DFT results

YWN3 in C2/c, monoclinic
functional: HSEsol
calculated E_g^dir: 3.481 eV

TiAu2Zn2 in Cmcm, orthorhombic
functional: HSEsol
calculated bandgap energy: 0.00 eV

ordered Mg0.5Cd0.5Te in Cm, monoclinic, Sb-on-Cd substitution (site 1 of 2), 1 in 12
functional: HSE06
lattice parameter along the a axis: 15.34 angstrom
b-axis length: 4.627 angstrom
unit cell dimension c: 7.975 angstrom
average bond length at the dopant site (4 nearest neighbors): 3.099 angstrom
relative change in mean atomic volume: 0.893 %

CaCu6Al6 in C2/m, neutral Al-on-Cu antisite (site 1 of 2), 26-atom cell
functional: HSEsol
D(E) averaged from about 0.4 eV below to about 0.4 eV above E_F: 0.208 states/eV per atom

WGe2 in P6222
functional: MS0
D(E) averaged from about 0.4 eV below to about 0.4 eV above E_F: 0.290 states/eV per atom

MgCd5S6 in P3m1, trigonal, neutral antisite Cd on the Mg sublattice, 48-atom cell, from the pure elements
functional: r2SCAN
energy of formation: 1.65 eV

Ni7RhPd2 in C2, monoclinic
functional: r2SCAN+rVV10
calculated bandgap energy: 0.00 eV

Hf2MoTi2S5Se5 in Cm, monoclinic
functional: SevenNet-0 (machine-learned potential)
remark: doubtful: it includes the strain energy of another functional's geometry
formation energy: -1.18 eV per atom

SrInP in P4/nmm, tetragonal, (100) surface, 6.4 Å film
functional: TM
D(E) averaged from about 0.2 eV below to about 0.2 eV above E_F: 0.353 states/eV per atom

barium magnesium fluoride in Cmc2_1, orthorhombic, Zn-on-Mg substitution, 1 in 4
functional: revTPSS
remark: doubtful: it includes the strain energy of another functional's geometry
substitution energy E_sub: 3.79 eV

ZrRuFeSn in F-43m, (110) surface, 4.4 Å film
functional: BEEF-vdW
remark: doubtful: it includes the strain energy of another functional's geometry
surface energy γ: 1.68 J m⁻²

AlB2PAs2 in Imm2, orthorhombic, (100) surface, 8.8 Å film
functional: r2SCAN
conduction band minimum below the vacuum level: 4.68 eV

Pt5Ni4Cu in P4/mmm, tetragonal, (110) surface, 3.8 Å film
functional: PBEsol
magnetic moment: 0.50 Bohr magnetons per atom

Ti3O4 in I4/mmm, tetragonal, S-on-O substitution (4-fold site), 1 in 20
functional: r2SCAN+D3(BJ)-ATM
D(E) averaged from about 0.4 eV below to about 0.4 eV above E_F: 0.392 states/eV per atom

CaMg2Ti2O7 in Imm2, orthorhombic, neutral vacant Ti site, 24-atom cell
functional: PBE0
calculated HOMO-LUMO gap: 2.133 eV
total magnetization of the cell: 4 μ_B
largest on-site spin moment: 0.878 μ_B

Pt3PdNi2Si6 in Pmm2
functional: HSE06
formation energy: -0.60 eV per atom